First-principles data

crystal & symmetry & theory & net moment [μB per atom] \\
\hline
Ba4Bi3HgO12 & R-3c & r2SCAN+rVV10 & 0.00 \\
KBC$_5$ & No. 187 & HSE & 0.00 \\
Bi$_2$GeO$_5$ & No. 36 & r²SCAN & 0.00 \\
Sn$_2$Te$_5$ & No. 166 & vdW-DF-cx & 0.00 \\
rutile titania & No. 136 & r2SCAN+U & 0.00 \\
ZnBe3Se4 & P-4m2 & HSE & 0.00 \\
Cu$_2$MnSnO$_4$ & No. 10 & r2SCAN+U & 0.00 \\
Ta$_2$V$_3$Ge & No. 166 & r²SCAN & 0.00 \\